Simulation summary

PET-MAD-S 1.6 (machine-learned potential) gives AlZnTa2 (space group Amm2, No. 38) (+3% biaxial strain in the (001) plane) a strain energy of 26.54 meV per atom and a ⟨σ∥⟩ (tension positive) of 8.391 GPa.

vdW-DF3-opt1 gives AlB3N4 (space group P-4m2, No. 115) (-1.5% uniaxial strain along [110]) a strain energy of 2.300 meV per atom and a tension-positive uniaxial stress of -6.887 GPa.

BEEF-vdW gives InBiO2 (space group P63/mmc) (-3.6% biaxial strain in the (11-20) plane) (remark: doubtful) a strain energy of 29.86 meV per atom.

r2SCAN+D3(BJ) gives K2MgH3F (space group Immm) (+2% biaxial strain in the (001) plane) a strain energy of 2.767 meV per atom and a ⟨σ∥⟩ (tension positive) of 1.406 GPa.

r²SCAN predicts that AgAlO2 (space group P63/mmc) (+0.75% biaxial strain in the (11-20) plane) has a strain energy of 1.671 meV per atom and a ⟨σ∥⟩ (tension positive) of 3.192 GPa.

r²SCAN predicts that ZnMgO2 (space group I41/amd, No. 141) (-0.8% uniaxial strain along [001]) has a strain energy of 0.432 meV per atom and a tension-positive uniaxial stress of -1.494 GPa.

AM05 gives Li3H3I2ClBr3 (space group Cm, No. 8) (+0.5% biaxial strain in the (001) plane) a strain energy of 0.080 meV per atom and a ⟨σ∥⟩ (tension positive) of 0.111 GPa.

r²SCAN predicts that NaLiRaSnSe4 (space group I-4) (+3.6% uniaxial strain along [001], other dimensions held) has a strain energy of 4.328 meV per atom and a tension-positive uniaxial stress of 1.242 GPa.

GGA-PBEsol predicts that GaIn2N3 (space group P-3m1, No. 164) (+2% biaxial strain in the (0001) plane) has a strain energy of 11.32 meV per atom and a ⟨σ∥⟩ (tension positive) of 7.813 GPa.

GGA-PBEsol gives HfGeO4 (space group I41/a, No. 88) (-1.2% biaxial strain in the (001) plane) a strain energy of 4.578 meV per atom and a ⟨σ∥⟩ (tension positive) of -6.015 GPa.

r²SCAN gives stannite SnZnCu2S4 (+3% uniaxial strain along [100]) a strain energy of 2.971 meV per atom and a tension-positive uniaxial stress of 1.652 GPa.

optB86b-vdW predicts that NbAs2 (space group C2/m, No. 12) (+1.5% biaxial strain in the (001) plane) has a strain energy of 6.965 meV per atom and a ⟨σ∥⟩ (tension positive) of 3.842 GPa.

PET-OMat-S (machine-learned potential) gives L12-ordered Pt3Co (+2.4% shear strain between [110] and [001]) a strain energy of 2.690 meV per atom and a σ_shear of 2.445 GPa.

PET-MAD-S 1.6 (machine-learned potential) predicts that w-BN (-1.2% uniaxial strain along [11-20]) has a strain energy of 2.406 meV per atom and a tension-positive uniaxial stress of -11.13 GPa.

GFN1-xTB (tight binding) predicts that Al2GaAs3 (space group I-4m2, No. 119) (+1% uniaxial strain along [001]) has a strain energy of 0.359 meV per atom and a tension-positive uniaxial stress of 0.506 GPa.

r²SCAN gives 4H-ZnS (space group P63mc, No. 186) (+2.4% uniaxial strain along [11-20]) a strain energy of 3.286 meV per atom and a tension-positive uniaxial stress of 2.226 GPa.

optPBE-vdW gives orthorhombic SiS2 (+1.5% uniaxial strain along [100]) a strain energy of 0.064 meV per atom and a tension-positive uniaxial stress of 0.092 GPa.

r²SCAN gives Sr3Ti2SnO9 (space group P-3m1) (-3.6% uniaxial strain along [11-20], other dimensions held) a strain energy of 17.72 meV per atom and a tension-positive uniaxial stress of -13.19 GPa.

GGA-PBEsol gives MgO (space group P3m1, No. 156) (+1.2% shear strain between [1-100] and [11-20]) a strain energy of 0.232 meV per atom and a σ_shear of 0.520 GPa.

PET-OMAD-S+D3(BJ) (machine-learned potential) predicts that CuBa4LiC2O10 (space group I-42m, No. 121) (+1.5% uniaxial strain along [100], other dimensions held) has a strain energy of 1.429 meV per atom and a tension-positive uniaxial stress of 2.204 GPa.

MACE-MPA-0 (machine-learned potential) gives GaHfCo2 (space group P4/mmm, No. 123) (-1.5% biaxial strain in the (001) plane) a strain energy of 3.552 meV per atom and a ⟨σ∥⟩ (tension positive) of -2.796 GPa.

optB88-vdW predicts that Zn2MgO3 (space group P3m1, No. 156) (+1% biaxial strain in the (0001) plane) has a strain energy of 1.591 meV per atom and a ⟨σ∥⟩ (tension positive) of 2.134 GPa.

PET-OMAD-S (machine-learned potential) gives SnGe5C2 (space group R3m, No. 160) (+1.5% biaxial strain in the (0001) plane) a strain energy of 4.143 meV per atom and a ⟨σ∥⟩ (tension positive) of 2.276 GPa.

PBEsol+D3 predicts that Hg2Cd3S5 (space group R3m, No. 160) (-2% uniaxial strain along [0001]) has a strain energy of 1.686 meV per atom and a tension-positive uniaxial stress of -1.076 GPa.